Q: What does MACE-MPA-0 (machine-learned potential) give for YCo2Ge2 in I4/mmm (+3% biaxial strain in the (001) plane, other dimensions held) (remark: without LO-TO splitting)?
A: The highest Γ-point phonon frequency is 252 1/cm.

Q: What does DFT-PBEsol give for CaAg2La in Fm-3m?
A: The bulk resistivity at room temperature is 24.3 μΩ-cm.

Task: estimate the AM05 result for Mn5W in C2/m.
Answer: net magnetization 0.83 μB/atom

Q: What does DFT-HSE06 give for baddeleyite-type lutetium oxyfluoride?
A: The theoretical energy gap is 6.38 eV.